DFT (PBEsol) predicts that BiF4K (space group Cmmm, No. 65) (remark: doubtful) has a hole conductivity effective mass (directional harmonic mean) of 2.616 m0.